In3Ga2As5(100) surface (I-4m2, #119), 6.4-Å-thick slab
functional: CHGNet 0.3.0 (machine-learned potential)
γ_surf: 0.2 J/m²

InGaAs2(11-20) surface (P3m1, #156), 4.1-Å-thick slab
functional: r2SCAN
γ_surf: 0.4 J/m²

Hf3ZrN4(100) surface (Imm2, #44), 6.2-Å-thick slab
functional: PET-OMat-S (machine-learned potential)
γ_surf: 1.9 J/m²

PtSeTe(11-20) surface (P3m1, #156), 9.8-Å-thick slab
functional: PW91
remark: doubtful: it includes the strain energy of another functional's geometry
γ_surf: 0.9 J/m²

WGeSi(110) surface (I4mm, #107), 4.6-Å-thick slab
functional: PBEsol
γ_surf: 2.2 J/m²

InGa3C3 (P-6m2), (11-20) surface, 6.9 Å film
functional: PBEsol
γ_surf: 1.5 J/m²

TaCu(11-20) surface (P-6m2, #187), 9.8-Å-thick slab
functional: PET-MAD-S 1.6 (machine-learned potential)
γ_surf: 1.9 J/m²

MgCd2SeTe2(11-20) surface (P3m1, #156), 9.1-Å-thick slab
functional: PBE
γ_surf: 0.2 J/m²

ZrCuSiAs (P4/nmm), (100) surface, 5.5 Å film
functional: RPBE
remark: doubtful: it includes the strain energy of another functional's geometry
γ_surf: 1.5 J/m²

cubic Mg2Sn(111) surface, 15.7-Å-thick slab
functional: revPBE
remark: doubtful: it includes the strain energy of another functional's geometry
γ_surf: 0.4 J/m²

orthorhombic MgGeN2(100) surface, 5.6-Å-thick slab
functional: PET-OMat-S (machine-learned potential)
γ_surf: 1.5 J/m²

PbSnO2(11-20) surface (R3m, #160), 7.6-Å-thick slab
functional: PBEsol
remark: doubtful: it includes the strain energy of another functional's geometry
γ_surf: -0.1 J/m²

InSb(110) surface, 7.0-Å-thick slab
functional: PET-OMAD-S (machine-learned potential)
γ_surf: 0.4 J/m²

TiNbS4(010) surface (Cmmm, #65), 8.4-Å-thick slab
functional: PBE
γ_surf: 0.3 J/m²

L10 CoPt(101) surface, 13.1-Å-thick slab
functional: MEAM (force field)
γ_surf: 1.9 J/m²

TiNiSi (F-43m), (110) surface, 5.9 Å film
functional: SevenNet-l3i5 (machine-learned potential)
γ_surf: 1.9 J/m²